First-principles data

1. hexagonal Co4LaB (P6/mmm, hexagonal): r2SCAN meta-GGA principal EFG component Vzz at the B site -0.31 ×10²¹ V/m², electric field gradient asymmetry η at the boron nucleus 0.70, B quadrupolar coupling constant CQ (absolute value) 0.306 MHz, highest-frequency B NQR line 0.165 MHz
2. rhombohedral GaNi8Hf3 (R3m, rhombohedral): r2SCAN meta-GGA principal EFG component Vzz at the Ga site -0.20 ×10²¹ V/m², electric field gradient asymmetry η at the gallium nucleus 0.00, Ga quadrupolar coupling constant CQ (absolute value) 0.815 MHz, highest-frequency Ga NQR line 0.407 MHz
3. triclinic BaN4 (P-1, triclinic): r2SCAN meta-GGA principal EFG component Vzz at the Ba site -12.1 ×10²¹ V/m², electric field gradient asymmetry η at the barium nucleus 0.55, Ba quadrupolar coupling constant CQ (absolute value) 69.3 MHz, highest-frequency Ba NQR line 36.4 MHz
4. hexagonal MnMg4B10 (P6/mmm, hexagonal): r2SCAN meta-GGA principal EFG component Vzz at the Mn site 2.25 ×10²¹ V/m², electric field gradient asymmetry η at the manganese nucleus 0.00, Mn quadrupolar coupling constant CQ (absolute value) 18.0 MHz, highest-frequency Mn NQR line 5.39 MHz